DFT results

formula  space group  system  method  remark  reciprocal of the direction-averaged inverse hole effective mass [m_0]
K₂SI₃Br₃  Fmm2  +1.6% biaxial strain in the (001) plane  r2SCAN+D3(BJ)  doubtful  0.843